DFT results

formula & symmetry & functional & result \\
\hline
monoclinic SrCdB$_2$O$_5$ & C2/c, monoclinic & DFT-r2SCAN & elastic constant (C44) 32.5 GPa; elastic constant (C55) 41.1 GPa; elastic constant (C66) 40.0 GPa; elastic constant (C15) -14.2 GPa; elastic constant (C25) 11.9 GPa; elastic constant (C35) -19.5 GPa \\
triclinic Li$_4$HP$_5$O$_{15}$ & P$\bar{1}$, triclinic & DFT-r2SCAN & elastic constant (C45) 8.9 GPa; elastic constant (C46) 5.1 GPa; elastic constant (C56) 6.9 GPa \\
hexagonal lanthanum scandate & P6$_3$/mmc, hexagonal & DFT-r2SCAN & elastic constant (C11) 220 GPa; elastic constant (C12) 117 GPa; elastic constant (C13) 110 GPa; elastic constant (C33) 216 GPa; elastic constant (C44) 82.2 GPa \\
monoclinic Zr$_2$PdGe$_2$ & C2/m, monoclinic & DFT-r2SCAN & elastic constant (C11) 219 GPa; elastic constant (C12) 129 GPa; elastic constant (C13) 96.6 GPa; elastic constant (C22) 208 GPa; elastic constant (C23) 118 GPa; elastic constant (C33) 227 GPa \\